Ag2Br3Cl [No. 6]
functional: r²SCAN+rVV10
main component Vzz of the EFG tensor at Cl: -12.1 ×10²¹ V/m²
electric field gradient asymmetry η at the chlorine nucleus: 0.01
magnitude of e²qQ/h at the Cl site: 24.0 MHz
highest Cl NQR frequency: 12.0 MHz

TiCoNi [No. 164]
functional: r²SCAN
main component Vzz of the EFG tensor at Ti: 2.17 ×10²¹ V/m²
electric field gradient asymmetry η at the titanium nucleus: 0.00
magnitude of e²qQ/h at the Ti site: 12.9 MHz
highest Ti NQR frequency: 2.77 MHz
main component Vzz of the EFG tensor at Co: 6.74 ×10²¹ V/m²
electric field gradient asymmetry η at the cobalt nucleus: 0.00

Ba2ScCmO6 [No. 225]
functional: r²SCAN
main component Vzz of the EFG tensor at Ba: -1.11 ×10²¹ V/m²
electric field gradient asymmetry η at the barium nucleus: 0.00
magnitude of e²qQ/h at the Ba site: 6.34 MHz
highest Ba NQR frequency: 3.17 MHz
main component Vzz of the EFG tensor at Sc: 1.91 ×10²¹ V/m²
electric field gradient asymmetry η at the scandium nucleus: 0.00

Rb2K2Hg2O [C2/m]
functional: r²SCAN
main component Vzz of the EFG tensor at Rb: 9.11 ×10²¹ V/m²
electric field gradient asymmetry η at the rubidium nucleus: 0.52
magnitude of e²qQ/h at the Rb site: 29.4 MHz
highest Rb NQR frequency: 15.3 MHz
main component Vzz of the EFG tensor at K: -5.43 ×10²¹ V/m²
electric field gradient asymmetry η at the potassium nucleus: 0.28

Sc4Zn [No. 139]
functional: r²SCAN
main component Vzz of the EFG tensor at Zn: -1.04 ×10²¹ V/m²
electric field gradient asymmetry η at the zinc nucleus: 0.00
magnitude of e²qQ/h at the Zn site: 3.06 MHz
highest Zn NQR frequency: 0.919 MHz

Sr6CdZr(BO3)6 [R-3]
functional: r²SCAN
main component Vzz of the EFG tensor at Sr: 6.06 ×10²¹ V/m²
electric field gradient asymmetry η at the strontium nucleus: 0.98
magnitude of e²qQ/h at the Sr site: 44.7 MHz
highest Sr NQR frequency: 6.83 MHz
main component Vzz of the EFG tensor at Cd: -2.78 ×10²¹ V/m²
electric field gradient asymmetry η at the cadmium nucleus: 0.00

Zr4Nb2Al3C3 [No. 15]
functional: r²SCAN
main component Vzz of the EFG tensor at Nb: 3.34 ×10²¹ V/m²
electric field gradient asymmetry η at the niobium nucleus: 0.38
magnitude of e²qQ/h at the Nb site: 25.8 MHz
highest Nb NQR frequency: 4.25 MHz

BaPt [Cmcm]
functional: r²SCAN
main component Vzz of the EFG tensor at Ba: -4.70 ×10²¹ V/m²
electric field gradient asymmetry η at the barium nucleus: 0.27
magnitude of e²qQ/h at the Ba site: 26.8 MHz
highest Ba NQR frequency: 13.6 MHz

Au2CuAl [No. 12]
functional: r²SCAN
main component Vzz of the EFG tensor at Cu: -1.02 ×10²¹ V/m²
electric field gradient asymmetry η at the copper nucleus: 0.27
magnitude of e²qQ/h at the Cu site: 5.42 MHz
highest Cu NQR frequency: 2.74 MHz
main component Vzz of the EFG tensor at Al: -0.51 ×10²¹ V/m²
electric field gradient asymmetry η at the aluminum nucleus: 0.51

CoZnSn [No. 62]
functional: r²SCAN
main component Vzz of the EFG tensor at Co: -2.22 ×10²¹ V/m²
electric field gradient asymmetry η at the cobalt nucleus: 0.39
magnitude of e²qQ/h at the Co site: 22.5 MHz
highest Co NQR frequency: 4.75 MHz
main component Vzz of the EFG tensor at Zn: 7.18 ×10²¹ V/m²
electric field gradient asymmetry η at the zinc nucleus: 0.80

Rb3Tl2I5 [No. 12]
functional: r²SCAN+rVV10
main component Vzz of the EFG tensor at Tl: 1.11 ×10²¹ V/m²
electric field gradient asymmetry η at the thallium nucleus: 0.50

LaUZn2Sb2O2 [P4mm]
functional: r²SCAN
main component Vzz of the EFG tensor at La: 9.75 ×10²¹ V/m²
electric field gradient asymmetry η at the lanthanum nucleus: 0.25
magnitude of e²qQ/h at the La site: 48.6 MHz
highest La NQR frequency: 10.3 MHz
main component Vzz of the EFG tensor at Zn: -1.16 ×10²¹ V/m²
electric field gradient asymmetry η at the zinc nucleus: 0.67

potassium tetrachloroplatinate [No. 123]
functional: r²SCAN+rVV10
main component Vzz of the EFG tensor at K: 0.39 ×10²¹ V/m²
electric field gradient asymmetry η at the potassium nucleus: 0.83
magnitude of e²qQ/h at the K site: 0.564 MHz
highest K NQR frequency: 0.313 MHz
main component Vzz of the EFG tensor at Cl: 19.2 ×10²¹ V/m²
electric field gradient asymmetry η at the chlorine nucleus: 0.09

CaZrCo4P4 [No. 123]
functional: r²SCAN
main component Vzz of the EFG tensor at Ca: -0.72 ×10²¹ V/m²
electric field gradient asymmetry η at the calcium nucleus: 0.00
magnitude of e²qQ/h at the Ca site: 0.714 MHz
highest Ca NQR frequency: 0.153 MHz
main component Vzz of the EFG tensor at Zr: -4.07 ×10²¹ V/m²
electric field gradient asymmetry η at the zirconium nucleus: 0.00

La2Rh4AgSn3 [No. 115]
functional: r²SCAN
main component Vzz of the EFG tensor at La: 4.71 ×10²¹ V/m²
electric field gradient asymmetry η at the lanthanum nucleus: 0.73
magnitude of e²qQ/h at the La site: 23.4 MHz
highest La NQR frequency: 4.74 MHz
main component Vzz of the EFG tensor at Ag: 1.50 ×10²¹ V/m²
electric field gradient asymmetry η at the silver nucleus: 0.00

Sr3Pt8Ga [R3m]
functional: r²SCAN
main component Vzz of the EFG tensor at Ga: -6.20 ×10²¹ V/m²
electric field gradient asymmetry η at the gallium nucleus: 0.00
magnitude of e²qQ/h at the Ga site: 25.6 MHz
highest Ga NQR frequency: 12.8 MHz

Fr2NaI [No. 123]
functional: r²SCAN+rVV10
main component Vzz of the EFG tensor at Fr: -5.78 ×10²¹ V/m²
electric field gradient asymmetry η at the francium nucleus: 0.00
main component Vzz of the EFG tensor at Na: 0.41 ×10²¹ V/m²
electric field gradient asymmetry η at the sodium nucleus: 0.00
magnitude of e²qQ/h at the Na site: 1.02 MHz
highest Na NQR frequency: 0.510 MHz

CeEuCuTeSe2 [No. 63]
functional: r²SCAN+rVV10
main component Vzz of the EFG tensor at Eu: -8.00 ×10²¹ V/m²
electric field gradient asymmetry η at the europium nucleus: 0.02
magnitude of e²qQ/h at the Eu site: 175 MHz
highest Eu NQR frequency: 52.4 MHz
main component Vzz of the EFG tensor at Cu: 1.22 ×10²¹ V/m²
electric field gradient asymmetry η at the copper nucleus: 0.92

LaSc2Pt4Al [No. 166]
functional: r²SCAN
main component Vzz of the EFG tensor at La: -1.14 ×10²¹ V/m²
electric field gradient asymmetry η at the lanthanum nucleus: 0.00
magnitude of e²qQ/h at the La site: 5.69 MHz
highest La NQR frequency: 1.22 MHz
main component Vzz of the EFG tensor at Sc: 4.03 ×10²¹ V/m²
electric field gradient asymmetry η at the scandium nucleus: 0.00

InAlSb2 [No. 160]
functional: r²SCAN+rVV10
main component Vzz of the EFG tensor at In: 0.61 ×10²¹ V/m²
electric field gradient asymmetry η at the indium nucleus: 0.00
magnitude of e²qQ/h at the In site: 11.5 MHz
highest In NQR frequency: 1.91 MHz
main component Vzz of the EFG tensor at Al: -0.21 ×10²¹ V/m²
electric field gradient asymmetry η at the aluminum nucleus: 0.00

CaLaO(BO3) [No. 62]
functional: r²SCAN
main component Vzz of the EFG tensor at Ca: -4.83 ×10²¹ V/m²
electric field gradient asymmetry η at the calcium nucleus: 0.56
magnitude of e²qQ/h at the Ca site: 4.77 MHz
highest Ca NQR frequency: 0.988 MHz
main component Vzz of the EFG tensor at La: 15.2 ×10²¹ V/m²
electric field gradient asymmetry η at the lanthanum nucleus: 0.05

SrCaLaBiO6 [No. 7]
functional: r²SCAN
main component Vzz of the EFG tensor at Sr: -5.97 ×10²¹ V/m²
electric field gradient asymmetry η at the strontium nucleus: 0.22
magnitude of e²qQ/h at the Sr site: 44.0 MHz
highest Sr NQR frequency: 7.31 MHz
main component Vzz of the EFG tensor at Ca: -0.79 ×10²¹ V/m²
electric field gradient asymmetry η at the calcium nucleus: 0.77

SrAu6Al3 [No. 1]
functional: r²SCAN
main component Vzz of the EFG tensor at Sr: 2.18 ×10²¹ V/m²
electric field gradient asymmetry η at the strontium nucleus: 0.87
magnitude of e²qQ/h at the Sr site: 16.1 MHz
highest Sr NQR frequency: 2.51 MHz

Sn2SeCl2 [No. 166]
functional: r²SCAN+rVV10
main component Vzz of the EFG tensor at Sn: 1.19 ×10²¹ V/m²
electric field gradient asymmetry η at the tin nucleus: 0.00
main component Vzz of the EFG tensor at Se: 0.88 ×10²¹ V/m²
electric field gradient asymmetry η at the selenium nucleus: 0.00
main component Vzz of the EFG tensor at Cl: -2.17 ×10²¹ V/m²
electric field gradient asymmetry η at the chlorine nucleus: 0.00

diboron tetrachloride [No. 61]
functional: r²SCAN+rVV10
main component Vzz of the EFG tensor at B: 3.36 ×10²¹ V/m²
electric field gradient asymmetry η at the boron nucleus: 0.71
magnitude of e²qQ/h at the B site: 3.30 MHz
highest B NQR frequency: 1.78 MHz

Ba8RhPd5 [I-4]
functional: r²SCAN
main component Vzz of the EFG tensor at Rh: -4.59 ×10²¹ V/m²
electric field gradient asymmetry η at the rhodium nucleus: 0.00

Mg(XeF2)2(AsF6)2 [Pbam]
functional: r²SCAN+rVV10
main component Vzz of the EFG tensor at Mg: -1.29 ×10²¹ V/m²
electric field gradient asymmetry η at the magnesium nucleus: 0.31
magnitude of e²qQ/h at the Mg site: 6.23 MHz
highest Mg NQR frequency: 1.83 MHz
main component Vzz of the EFG tensor at As: -4.91 ×10²¹ V/m²
electric field gradient asymmetry η at the arsenic nucleus: 0.38

Mg2MnWO6 [No. 146]
functional: r²SCAN+U
main component Vzz of the EFG tensor at Mn: 3.60 ×10²¹ V/m²
electric field gradient asymmetry η at the manganese nucleus: 0.00
magnitude of e²qQ/h at the Mn site: 28.8 MHz
highest Mn NQR frequency: 8.63 MHz
main component Vzz of the EFG tensor at W: 7.44 ×10²¹ V/m²
electric field gradient asymmetry η at the tungsten nucleus: 0.00

C3H7NO2 [Pna21]
functional: r²SCAN+rVV10
main component Vzz of the EFG tensor at N: 2.68 ×10²¹ V/m²
electric field gradient asymmetry η at the nitrogen nucleus: 0.30
magnitude of e²qQ/h at the N site: 1.32 MHz
highest N NQR frequency: 1.09 MHz

La2Ir3PtSn4 [No. 115]
functional: r²SCAN
main component Vzz of the EFG tensor at La: 6.86 ×10²¹ V/m²
electric field gradient asymmetry η at the lanthanum nucleus: 0.21
magnitude of e²qQ/h at the La site: 34.1 MHz
highest La NQR frequency: 7.28 MHz

Tb3WB7 [No. 63]
functional: r²SCAN
main component Vzz of the EFG tensor at W: 22.2 ×10²¹ V/m²
electric field gradient asymmetry η at the tungsten nucleus: 0.09

Cu2SiS3 [Cmc21]
functional: r²SCAN
main component Vzz of the EFG tensor at Cu: 2.85 ×10²¹ V/m²
electric field gradient asymmetry η at the copper nucleus: 0.17
magnitude of e²qQ/h at the Cu site: 15.2 MHz
highest Cu NQR frequency: 7.63 MHz
main component Vzz of the EFG tensor at Si: -3.46 ×10²¹ V/m²
electric field gradient asymmetry η at the silicon nucleus: 0.69